Calculated properties

bare Co(0001), surface Co atom (bonded to 9 Co, and to Si of the adsorbate; level with the adsorbate-free surface's top heavy atom; one of 3 alike) beside reacted SiH2I2 (split into SiH (on Co), H (on Co) and 2 × I (on Co)), coverage 1.19 per nm² by RPBE ΔSCF on r2SCAN+rVV10 geometries (remark: its lab check passed, but had no case like this; other products may be lower; about the mean of a spin-split line) -> Co 2p3/2 relative binding energy (substrate line set to zero) -0.13 eV